Simulation summary

At the HSE06 level, the (Ga_Si–Pt_Si) defect complex in diamond cubic Si (in its lowest form at each charge) (remark: the spin is unsure) shows a lowest of the three principal elastic dipole components, charge -1, Fermi level pinned to the VBM (positive = lattice dilation) of -5.9 eV, a middle eigenvalue of the elastic dipole tensor, charge state -1, E_F at the valence band maximum (positive for lattice expansion) of -3.7 eV and a largest eigenvalue of the defect force-dipole tensor at charge -1, with the Fermi level at the valence band edge (positive when the defect expands the lattice) of 12.3 eV.

At the HSE06 level, a Pt_i center in zinc-blende GaAs (No. 216) (in the lowest form on its migration path) (remark: the same calculation in r2SCAN missed its lab check) shows a lowest principal value of the force dipole tensor at defect charge q = 0 (positive when it dilates the crystal) of 7.4 eV, an intermediate principal elastic dipole component, charge 0 (sign convention: positive = expansive) of 7.4 eV and a maximum eigenvalue of the elastic dipole tensor P_ij for q = 0 (positive = expansive) of 7.7 eV.

According to r2SCAN, a Pt_Sn center in cassiterite (SnO2) (in its lowest form at each charge) (remark: the supercell may bias an open shell's anisotropy; not checked against measurements) has a lowest of the three principal elastic dipole components, charge +1, Fermi level pinned to the VBM (positive = lattice dilation) of -7.8 eV, a middle eigenvalue of the elastic dipole tensor, charge state +1, E_F at the valence band maximum (positive for lattice expansion) of -4.4 eV and a largest eigenvalue of the defect force-dipole tensor at charge +1, with the Fermi level at the valence band edge (positive when the defect expands the lattice) of -3.1 eV.

At the DD-r²SCAN level, the (Ca_Al–La_Al) defect complex in alpha-Al2O3 (No. 167) (in its lowest form at each charge) (remark: the supercell may bias an open shell's anisotropy; not checked against measurements) shows a lowest principal value of the force dipole tensor at defect charge q = 0 (positive when it dilates the crystal) of 32.7 eV, an intermediate principal elastic dipole component, charge 0 (sign convention: positive = expansive) of 53.6 eV and a maximum eigenvalue of the elastic dipole tensor P_ij for q = 0 (positive = expansive) of 62.3 eV.

According to r2SCAN, a substitutional vanadium impurity at the zirconium site in monoclinic ZrO2 (in its lowest form at each charge) (remark: the supercell may bias an open shell's anisotropy; not checked against measurements) has a lowest of the three principal elastic dipole components, charge -1, Fermi level pinned to the VBM (positive = lattice dilation) of -7.7 eV, a middle eigenvalue of the elastic dipole tensor, charge state -1, E_F at the valence band maximum (positive for lattice expansion) of -5.6 eV and a largest eigenvalue of the defect force-dipole tensor at charge -1, with the Fermi level at the valence band edge (positive when the defect expands the lattice) of -1.0 eV.

According to HSE06, the (F_O–Y_Zr) defect complex in HfZrO4 (No. 7) (an ordered alloy, in its lowest form at each charge) (remark: not checked against measurements) has a lowest of the three principal elastic dipole components, charge -2, Fermi level pinned to the VBM (positive = lattice dilation) of 5.9 eV, a middle eigenvalue of the elastic dipole tensor, charge state -2, E_F at the valence band maximum (positive for lattice expansion) of 14.6 eV and a largest eigenvalue of the defect force-dipole tensor at charge -2, with the Fermi level at the valence band edge (positive when the defect expands the lattice) of 22.0 eV.

According to r2SCAN, a substitutional vanadium impurity at the aluminum site in wurtzite AlN (No. 186) (in its lowest form at each charge) (remark: not checked against measurements) has a lowest of the three principal elastic dipole components, charge +1, Fermi level pinned to the VBM (positive = lattice dilation) of -0.7 eV, a middle eigenvalue of the elastic dipole tensor, charge state +1, E_F at the valence band maximum (positive for lattice expansion) of 0.4 eV and a largest eigenvalue of the defect force-dipole tensor at charge +1, with the Fermi level at the valence band edge (positive when the defect expands the lattice) of 6.4 eV.

According to DD-r²SCAN, the (Si_Hf–Ti_Hf) defect complex in polar orthorhombic HfO2 (No. 29) (in its lowest form at each charge) (remark: the spin is unsure; not checked against measurements) has a lowest of the three principal elastic dipole components, charge -2, Fermi level pinned to the VBM (positive = lattice dilation) of 1.5 eV, a middle eigenvalue of the elastic dipole tensor, charge state -2, E_F at the valence band maximum (positive for lattice expansion) of 5.8 eV and a largest eigenvalue of the defect force-dipole tensor at charge -2, with the Fermi level at the valence band edge (positive when the defect expands the lattice) of 9.7 eV.

At the DD-r²SCAN level, F on O's site next to Ti on Hf's site in HfSiO4 (I41/amd) (in its lowest form at each charge) (remark: the supercell may bias an open shell's anisotropy; not checked against measurements) shows a lowest of the three principal elastic dipole components, charge -1, Fermi level pinned to the VBM (positive = lattice dilation) of 5.8 eV, a middle eigenvalue of the elastic dipole tensor, charge state -1, E_F at the valence band maximum (positive for lattice expansion) of 7.9 eV and a largest eigenvalue of the defect force-dipole tensor at charge -1, with the Fermi level at the valence band edge (positive when the defect expands the lattice) of 12.9 eV.

According to HSE06, Ge on C's site next to N on C's site in C (Fd-3m) (in its lowest form at each charge) has a lowest principal value of the force dipole tensor at defect charge q = 0 (positive when it dilates the crystal) of 25.1 eV, an intermediate principal elastic dipole component, charge 0 (sign convention: positive = expansive) of 30.0 eV and a maximum eigenvalue of the elastic dipole tensor P_ij for q = 0 (positive = expansive) of 52.1 eV.

At the HSE06 level, a N_i center in bromellite (BeO) (in the lowest form on its migration path) (remark: not checked against measurements) shows a lowest of the three principal elastic dipole components, charge -1, Fermi level pinned to the VBM (positive = lattice dilation) of 15.6 eV, a middle eigenvalue of the elastic dipole tensor, charge state -1, E_F at the valence band maximum (positive for lattice expansion) of 17.8 eV and a largest eigenvalue of the defect force-dipole tensor at charge -1, with the Fermi level at the valence band edge (positive when the defect expands the lattice) of 29.8 eV.

According to DD-r²SCAN, the (Ge_La–N_O) defect complex in A-La2O3 (in its lowest form at each charge) (remark: the supercell may bias an open shell's anisotropy; not checked against measurements) has a lowest of the three principal elastic dipole components, charge +3, Fermi level pinned to the VBM (positive = lattice dilation) of -6.4 eV, a middle eigenvalue of the elastic dipole tensor, charge state +3, E_F at the valence band maximum (positive for lattice expansion) of 2.9 eV and a largest eigenvalue of the defect force-dipole tensor at charge +3, with the Fermi level at the valence band edge (positive when the defect expands the lattice) of 7.7 eV.